DFT results

At the r2SCAN+rVV10 level, an O atom (in Br2HOSn; bonded to H and Sn, and to Ga of the surface) of the adsorbed product of the step O-SnBr3* + H2O → O-SnBr2(OH)* + HBr (earlier: SnBr4 binds at O-H and loses Br as HBr) on amorphous InGaZnO4 with 6.9 OH per nm² (coverage 0.86 per nm²) (remark: one small patch, and a learned potential made the glass; the surface is metastable, as it has a lower form; the product may have lower forms) shows an interatomic distance between bonded O and H atoms of 0.96 Å, an interatomic distance between bonded O and Sn atoms of 2.14 Å, an O–Ga(surf) bond length of 1.91 Å and a height along the surface normal, measured from the adsorbate-free slab's topmost heavy atom of 0.3 Å.
According to r2SCAN+rVV10, an O atom (in C9H24N3O3Zr; bonded to H and O) of the adsorbed product of the step O-Zr(NEtMe)3* + O3 → O-Zr(NEtMe)2(NMeCHMe-OOOH)* (earlier: Zr(NEtMe)4 binds at O-H and loses NEtMe as HNEtMe) on α-cristobalite SiO2(101) with 4.9 single silanols per nm² (coverage 0.61 per nm²) (remark: the product may have lower forms) has an interatomic distance between bonded O and H atoms of 0.97 Å, a d(O–O) of 1.43 Å and a height along the surface normal, measured from the adsorbate-free slab's topmost heavy atom of 2.9 Å.
According to r2SCAN+rVV10, an O atom (bonded to H and C, and to La of the surface; accepting 2 H bonds from O, donating an H bond to O) of intact adsorbed iPrOH on hydroxylated hexagonal La2O3(0001) surface at a coverage of 10.0 OH nm⁻² (at a coverage of 0.83/nm²) (remark: one of several forms of this termination; the surface is metastable, as it has a lower form) has an interatomic distance between bonded O and H atoms of 1.06 Å, an interatomic distance between bonded O and C atoms of 1.42 Å, an O–La(surf) bond length of 2.74 Å, a smallest hydrogen–acceptor separation in hydrogen bonds donated to this atom by oxygen of 2.07 Å, a H···O distance as donor D in D–H···O of 1.42 Å and a height along the surface normal, measured from the adsorbate-free slab's topmost heavy atom of 1.0 Å.